According to r2SCAN+rVV10, a N dopant on an O site ($\mathrm{N_{O}}$) in Fr$_2$WOCl$_5$ (I4mm) (1 in every 4 substituted) has a substitution energy of 2.85 eV. At the LDA level, an Al dopant on a Cd site ($\mathrm{Al_{Cd}}$) (site 2 of 3) in ordered Cd$_{0.75}$Zn$_{0.25}$Se$_{0.5}$Te$_{0.5}$ (Pm) (1 in every 12 substituted) (remark: doubtful: it includes the strain energy of another functional's geometry) shows a substitution energy of 0.54 eV. At the r2SCAN+rVV10 level, an Al dopant on a vanadium site ($\mathrm{Al_{V}}$) in CaV$_2$O$_5$ (Pmmn) (1 in every 8 substituted) (remark: doubtful: it includes the strain energy of another functional's geometry) shows a substitution energy of -0.45 eV. According to r2SCAN+D3(BJ)-ATM, a Na dopant on a Sr site ($\mathrm{Na_{Sr}}$) (10-fold site) in palmierite-type Sr$_3$V$_2$O$_8$ (1 in every 6 substituted) has a substitution energy of 5.68 eV. At the PBEsol+D3(BJ) level, a Ge dopant on an In site ($\mathrm{Ge_{In}}$) in a sheet of InS (1 in every 18 substituted) (remark: doubtful: it includes the strain energy of another functional's geometry) shows a substitution energy of 1.46 eV. At the HSE06 level, a Ga dopant on a Ge site ($\mathrm{Ga_{Ge}}$) (site 1 of 3) in ordered SrSi$_{0.25}$Ge$_{0.75}$ (Pmm2) (1 in every 12 substituted) shows a substitution energy of 0.15 eV. At the PBEsol level, a Co-on-Hg substitution in Cu2HgSnTe4 (I-42m) (site fraction 1/4) (remark: doubtful) shows a substitution energy of 0.90 eV. At the rVV10 level, Sb substituting for Se in BSeS (P-1) (1 in 12) shows a substitution energy of 1.11 eV.